Calculated properties

Calculations on the reaction 6 Al(CH3CH(CH2)CH3)3(g) + 1/2 [ScBr3]2(g) → Al3Sc(s) + 3 Al(CH3CH(CH2)CH3)2Br(g) + 12 CH3C(CH2)CH3(g) + 6 H2(g) with CCSD(T) with measured sublimation enthalpies and rev-vdW-DF2's formation energy of the solid yield a reaction enthalpy at 298 K of 7.41 eV.
Calculations on the band of the bend of SiH bonded to three Si (mixed with the bend of SiH bonded to Ge and two Si; 4 modes per cell) beside the reacting site before the step SiH2Cl2(g) → SiH2Cl* + Cl* (at two bonded surface atoms (bare Si and bare Ge)) on Si(110) covered with hydrogen except at the reacting site (1.3 nm² cell) with r2SCAN+rVV10 yield a harmonic wavenumber of the band's lowest mode of 618 cm-1 and a harmonic wavenumber of the band's highest mode of 634 cm-1.
Calculations on an N atom (in C6H14N; bonded to 2 C, and to 2 Zn of the surface) of the adsorbed product of the step SiH3* → SiH2* + H* (earlier: SiH3(NiPr2) dissociates at its bond to NiPr2) on clean wz-ZnO(10-10) surface (coverage 0.75 per nm²) with r2SCAN on r2SCAN+rVV10 geometries (remark: the product may have lower forms) yield a Bader charge of N (ground state) of -1.16 e, a Bader charge of N (with the core hole, counting its charge) of -1.16 e and an adsorbate's gain of Bader electrons with the core hole (which overstates the charge transfer) of 0.38.
With HSE06 on r2SCAN geometries, we obtain for an O atom (bonded to 3 In and 1 Zn at 1.96 to 2.21 Å) in amorphous InZnO_x (In/Zn = 2/1) (defect-free, quenched sample 4) (remark: such values missed their lab check; a learned potential made the glass) a quadrupole coupling C_Q of ¹⁷O of 1.76 MHz.
Calculations on SiH2I2 adsorbed on the Si-terminated (10-12) face of TaSi2 after preadsorption of 7.9 CH3 species per nm² (1.53 nm² cell) with rev-vdW-DF2 (remark: the surface itself rearranges; an adsorbed state may be short-lived; it may split as it lands; the layer has a lower arrangement that the search missed) yield a longest I-Si bond length within the adsorbate of 2.46 Å and a Si-H bond length within the adsorbate of 1.49 Å.
With r2SCAN, we obtain for a metal with a share of the trapped electrons at an O vacancy (charge 0) in amorphous 3:1:1 indium-gallium-zinc oxide (remark: such values missed their lab check, which had only other elements; a learned potential made the glass; some sites may ionize in a larger cell; some sites aren't minima in HSE06; some sites include a lasting rearrangement of the glass) a size of the quadrupole coupling C_Q of ¹¹⁵In (mean over 39 sites where that is In) of 227 MHz, a size of the quadrupole coupling C_Q of ¹¹⁵In (lowest of 39 sites where that is In) of 91 MHz, a size of the quadrupole coupling C_Q of ¹¹⁵In (highest of 39 sites where that is In) of 519 MHz, a scatter (1σ) of the size of the quadrupole coupling C_Q of ¹¹⁵In (over 39 sites where that is In) of 95 MHz, a size of the quadrupole coupling C_Q of ¹¹⁵In (mean over the 6 sites where it's bonded to 3 O) of 303 MHz and a size of the quadrupole coupling C_Q of ¹¹⁵In (mean over the 24 sites where it's bonded to 4 O) of 224 MHz.
Calculations on a Pd_{Sn} center in rutile tin dioxide (P42/mnm) (in its lowest form at each charge) with HSEsol (remark: the supercell may bias an open shell's anisotropy; not checked against measurements) yield a lowest principal value of the elastic dipole (positive if it expands the crystal) (charge +1, Fermi level at the valence band top) of -7.8 eV, a middle principal value of the elastic dipole (positive if it expands the crystal) (charge +1, Fermi level at the valence band top) of -7.8 eV and a highest principal value of the elastic dipole (positive if it expands the crystal) (charge +1, Fermi level at the valence band top) of -4.1 eV.
With r2SCAN, we obtain for an O atom (bonded to 2 Ga and 2 Zn; to 2 Ga and 1 Zn without the defect; 2.05 Å from the defect) at an O vacancy (charge +2; the missing O was bonded to 2 Ga and 1 Zn; nearest metals Ga at 1.7 Å, Ga at 2.0 Å, Zn at 2.3 Å, Ga at 2.6 Å and Ga at 2.7 Å) in amorphous GaZnO_x (Ga/Zn = 1/1) (remark: not checked against measurements; a learned potential made the glass; without the cell's charged background, about 0.2 eV higher per unit of positive charge; with the core hole its sign may differ) an initial-state O 1s binding-energy shift (relative to its element's mean in the defect-free film) of 0.91 eV and an initial-state O 1s binding-energy shift (relative to the same atom without the defect) of 0.69 eV.
With r2SCAN, we obtain for an O atom (neighbours In at 2.02 Å (which has 4 O), In at 2.09 Å (5 O), In at 2.16 Å (5 O); 2.61 Å from the defect) at an O vacancy (charge 0; the missing O was bonded to 1 In, 1 Ga and 1 Zn; nearest metals Zn at 1.6 Å, Ga at 1.6 Å, In at 2.2 Å, Ga at 3.2 Å and Ga at 3.7 Å) in amorphous In-Ga-Zn oxide (In:Ga:Zn = 3:2:1) (remark: such values missed their lab check; a learned potential made the glass) a quadrupole coupling C_Q of ¹⁷O of 4.91 MHz and a field-gradient asymmetry η of 0.43.
With binary-encounter-Bethe (BEB) theory on G0W0 levels//ωB97X-D3(BJ), we obtain for gaseous Sc(OH)(OEt)2 (name: diethoxo(hydroxo)scandium) (remark: not checked against measurements) a total electron-impact ionization cross section at 70 eV of 21.5 Å², a total electron-impact ionization cross section at 100 eV of 21.3 Å², a total electron-impact ionization cross section at 200 eV of 17.4 Å², a total electron-impact ionization cross section at 500 eV of 10.5 Å² and a total electron-impact ionization cross section at 1000 eV of 6.39 Å².
With PBEsol, we obtain for 4-atom magnesium cluster on the (111) surface of rhodium (unreacted with the surface) (remark: the same calculation in r2SCAN+rVV10 missed its lab check) an energy of the heaped or upright form less the flat-lying form of 1.86 eV.
With r2SCAN+rVV10, we obtain for the etch step (*Ge)2Ge(OH)2 + HF(g) → (*Ge)GeF(OH)2 + *GeH (HF breaking the Ge-Ge back bond; once the site has reacted with 1 H2O) on Ge(111), with one H on each top Ge atom (1.25 nm² cell) a zero-point correction to the activation barrier (from the adsorbed state) of -0.18 eV, a zero-point correction to the transition-state energy (relative to the separated reactants) of -0.08 eV, a zero-point correction to the adsorption energy before reaction of 0.1 eV and a zero-point correction to the reaction energy (from the separated reactants to the product) of -0.01 eV.